First-principles data

Sn3H12GaN [R3m]
functional: PBEsol+D3(BJ)
conduction-band effective mass: 0.52 mₑ

monoclinic calcium peroxide (CaO₂) [C2/c, no. 15]
functional: revTPSS
calculated minimum vertical band gap: 3.306 eV

rhombohedral CdZn₅S₆ [R3m, no. 160]
functional: PET-OMat-S+D3(BJ) (machine-learned potential)
V/N: 20.3 Å³/atom

BaBeSbH [P3m1]
functional: DFT (PBEsol)
remark: without LO-TO splitting
highest phonon wavenumber at q = 0 (without LO–TO splitting): 1473 cm-1

tetragonal manganese disilicide (MnSi₂) [I4/mcm, no. 140]
functional: DFT-LDA
remark: doubtful: it includes the strain energy of another functional's geometry
enthalpy of formation: -0.33 eV/atom

monoclinic ordered HfS₀.₅Se₁.₅ [C2/m, no. 12]
functional: rVV10
V/N: 25.1 Å³/atom

tetragonal Rh₄Cu [I4/m, no. 87]
functional: HSE06 hybrid DFT
electronic density of states near the Fermi level (within about 0.4 eV): 0.837 states/eV per atom
Voigt–Reuss–Hill shear modulus: 126.2 GPa
VRH-averaged elastic modulus E: 324.6 GPa
C11: 394.1 GPa
C12: 177.3 GPa
C13: 191.8 GPa

tetragonal W₅TaAl₂ [P4̄m2, no. 115]
functional: DFT (PBEsol)
compression modulus: 255 GPa

tetragonal Cu₂PS₄ [I4̄2m, no. 121]
functional: r²SCAN+D3(BJ)-ATM
enthalpy of formation: -0.39 eV/atom

GaAlB2N4 [R3m], at 9 GPa
functional: r2SCAN meta-GGA
V/N: 8.1 Å³/atom

brookite TiO2 [Pbca], +4.5% shear strain between [100] and [001]
functional: DFT (PBEsol)
remark: without LO-TO splitting
highest phonon wavenumber at q = 0 (without LO–TO splitting): 846 cm-1
expt.: unstrained TiO2 (rutile, P42/mnm): highest zone-centre phonon 826 cm⁻¹ (B2g, highest Raman-active mode)

Heusler HfCo₂Ga, uniaxial strain ∥ [111]: -2%
functional: DFT (PBEsol)
calculated bandgap energy: 0.00 eV

monoclinic Cd₃TeS₂ [C2, no. 5]
functional: TM
calculated minimum vertical band gap: 0.759 eV

wurtzite cadmium selenide, -2% (101̄0) biaxial strain
functional: HSEsol
calculated bandgap energy: 1.48 eV
expt.: unstrained CdSe (hexagonal, P63mc): band gap 1.7 eV

chalcopyrite CuGaSe2 [I-42d], at 2 GPa
functional: r2SCAN meta-GGA
ΔV/V_0: -2.629 %

FrAu2CuSe2 [C2/m], -1% uniaxial strain along [010]
functional: r2SCAN meta-GGA
calculated bandgap energy: 1.52 eV